Calculated properties

When Ni_Si in disilicon dinitride oxide (Cmc21) (charge +1, spin 5/2, about C1 symmetry, nucleus: Si with 1 O at 1.61 Å and 3 N at 1.71 to 1.75 Å, 3.04 Å from the atom with the most spin, mean of 2 alike) is calculated with HSE (remark: the isotropic part lacks core polarization), the isotropic ²⁹Si hyperfine coupling a is 4.82 MHz and the axial ²⁹Si hyperfine coupling b (A∥ = a + 2b) is -0.26 MHz. We ran GGA-PBEsol on non-centrosymmetric orthorhombic Pca21 Hf0.5Zr0.5O2 with Se on 3.12% of the anion positions (stress-free, one quasi-random Hf16Zr16O62Se2 cell, uniform polarization reversal with oxygen crossing the cation planes, through Pbcm) (remark: not checked against measurements) and found that its switching barrier is 94.1 meV per formula unit, its energy of the reversed state relative to the start, with the dopants left in place is -0.9 meV per formula unit and its spontaneous polarization (half the charge switched along c) is 56.9 μC/cm². When the Al_B–N_B complex in hexagonal boron nitride (at the measured lattice, charge 0) is calculated with r²SCAN (remark: such values missed their lab check), the initial-state N 1s binding-energy shift from the perfect crystal (one atom 0.8 Å from the defect's centre) is 0.07 eV, the initial-state N 1s binding-energy shift from the perfect crystal (one atom 1.4 Å from the defect's centre) is 3.57 eV, the initial-state N 1s binding-energy shift from the perfect crystal (one atom 1.9 Å from the defect's centre) is 1.23 eV, the initial-state N 1s binding-energy shift from the perfect crystal (one atom 2.1 Å from the defect's centre) is -1.26 eV, the initial-state N 1s binding-energy shift from the perfect crystal (one atom 2.6 Å from the defect's centre) is 1.10 eV and the initial-state N 1s binding-energy shift from the perfect crystal (one atom 2.8 Å from the defect's centre) is -1.22 eV. When an ordered monolayer of the phosphonic acid C11H26NO3P (R-PO(OH)2 → RPO3H* + ½ H2, R = 11-aminoundecyl) on bare Ni(111) surface (3.21 molecules per nm², 1 per cell) is calculated with BEEF-vdW on rev-vdW-DF2 geometries (remark: this kind of calculation missed its lab check; such changes were mostly too negative), the change in work function on coating is -1.34 eV. We ran a mean-field microkinetic model on optB88-vdW//rev-vdW-DF2 (worse than guessing on published processes) on AB-type thermal ALD of Rh on Rh(100) (A = [RhCl(CO)2]2, B = HCOOH) (doses: 10 Pa for 2 s then 100 Pa for 10 s, with 5 s purges) (remark: this model missed its lab check; the model has no sink for the precursor's carbon, so any that stays limits growth; no sign that the precursor is stable; near this end, a gap in growth may be false, as a full layer can jam in the model) and found that its highest temperature of the ALD window (scanned from 50 to 400 °C) is 75 °C. We ran ωB97M-V//r2SCAN+rVV10 on the ligand transfer F* + TiCl4 → Cl* + TiFCl3, which hands Cl to a top Hf atom (originally bonded to 5 F and 3 O; already with 2 Cl in place of as many F; already 2.8 Å from its original site) on fluorine-terminated m-HfO2(-111) with a F surface density of 18.3 nm⁻² (1.31 nm² cell) (remark: not checked against measurements; a ligand has nearly transferred in the adsorbed state; the starting surface has a lower form; the surface is metastable, as it has a lower form) and found that its adsorption energy before reaction (negative if bound) is -1.27 eV. We ran HSE06-D3(BJ)//r2SCAN+rVV10 on the reaction Ga(C2H5)3(g) → Ga(C2H5)2* + C2H5* (dissociative adsorption) at the two atoms of one dimer (bare Ge and bare Ge) on otherwise H-terminated Ge(001)-(2×1) (2.56 nm² cell) (remark: not checked against measurements) and found that its adsorption energy before reaction (negative if bound) is -1.12 eV and its reaction energy (from the separated reactants to the product) is -2.69 eV. We ran r2SCAN+rVV10 on Ca-Hf co-doped wurtzite AlN with 8.33% Ca and 8.33% Hf on the cation sites ((0001) film at -2% biaxial strain, one quasi-random Al40Ca4Hf4N48 cell, uniform polarization reversal through the layered hexagonal structure) (remark: not checked against measurements) and found that its switching barrier is 513.6 meV per formula unit, its energy of the reversed state relative to the start, with the dopants left in place is 18.5 meV per formula unit and its spontaneous polarization (half the charge switched along c) is 133.4 μC/cm². When the band of the bend of NH bonded to three Al (the highest in wavenumber of 4 such; one mode per cell) at the reacting site before the step N-H* + N-Hf(NH2)3* → (N)2Hf(NH2)2* + NH3 (earlier: HfCl4 binds at N-H and loses Cl as HCl, then NH3 replaces the grafted group's Cl with NH2, releasing HCl (three times)) on (10-10) face of AlN whose topmost Al atoms each carry one NH2 and whose topmost N atoms each carry one H (0.9 nm² cell) is calculated with GGA-PBEsol (remark: another conformer than in r2SCAN+rVV10), the harmonic wavenumber is 1081 cm-1. When R3m InGaZnO4 with W substituted for 4% of the Zn atoms (4.9×10²⁰ cm⁻³) (crystal with Ga and Zn in separate layers, periodic array of neutral dopants, at the undoped r2SCAN lattice, site symmetry 3m, no spin-orbit coupling) is calculated with TASK on r2SCAN geometries (remark: not checked against measurements), the mean energy of the second-lowest minority-spin W d level in the conduction band (above the valence band edge) is 5.68 eV, the bottom of the second-lowest minority-spin W d level in the conduction band (above the valence band edge) is 5.65 eV, the top of the second-lowest minority-spin W d level in the conduction band (above the valence band edge) is 5.69 eV, the filling of the second-lowest minority-spin W d level in the conduction band is 0.0 % and the share on W of the second-lowest minority-spin W d level in the conduction band is 58 %. When an O atom (bonded to 1 In, 1 Ga and 1 Zn; 2.59 Å from the defect) at interstitial H (charge -1; as a hydroxyl; nearest metals Ga at 2.4 Å, In at 2.8 Å, Zn at 2.9 Å, Zn at 3.0 Å and Ga at 3.6 Å) in amorphous 3:2:1 indium-gallium-zinc oxide is calculated with LAK on r2SCAN geometries (remark: such values missed their lab check; a learned potential made the glass; it may ionize in a larger cell; metals trap two of the electrons, and in HSE06 such forms are almost never as stable as charge +1; includes a lasting rearrangement of the glass), the quadrupole coupling C_Q of ¹⁷O is 4.15 MHz. We ran RPBE on a single Os adatom at a B-type step on Os(0001) and found that its energy at the step's foot relative to the terrace is -0.555 eV. We ran r²SCAN on an extra Sn atom in amorphous Hf41Si11N48 (relaxed from the largest voids, mean over sites) (remark: not checked against measurements; a learned potential made the glass) and found that its solution energy (against bulk Sn) is 1.42 eV. We ran r2SCAN + harmonic transition-state theory on V_O near the interface of orthorhombic HfO2 with its (100) face on amorphous SiO2 (5.0 Å into the amorphous SiO2 from interface 1, total charge +1, reaction: Si-H-Si → Si-Si + H on a nearby anion) (remark: one path at one site in one model; may include a change elsewhere in the stack; only H's modes are counted; no tunnelling; not checked against measurements) and found that its kinetic isotope effect on the forward rate, hydrogen over deuterium (at 125 °C) is 1.9 and its kinetic isotope effect on the forward rate, hydrogen over deuterium (at 400 °C) is 1.6. When Zn on Ga's site next to interstitial H in β-Ga2O3 (C2/m) (on the Ga site with 4 O neighbours at a mean 1.84 Å, net spin 1 μB at charge +1 and 0 μB at charge 0) is calculated with r²SCAN (remark: the host also self-traps holes; from an extrapolated curve; such barriers missed their lab check, and real ones can be far lower), the classical capture barrier from the configuration-coordinate curves (hole capture at charge 0) is 0.16 eV and the Marcus capture barrier (hole capture at charge 0) is 0.18 eV. We ran r2SCAN+rVV10 on a gain peak (mostly the C-O stretch of O bonded to C and Ir) in the infrared difference spectrum (after less before, reacting groups only, field normal to the surface, 20 cm-1 line width) of the step Si-H* + Ir(acac)3 → Si-Ir(acac)2* + Hacac on Si(100)-(2×1), with one H on each dimer atom (1.2 nm² cell) (remark: not checked against measurements; the product may have lower forms) and found that its infrared intensity gained (per cell, as that of one line of the same height) is 32 km/mol.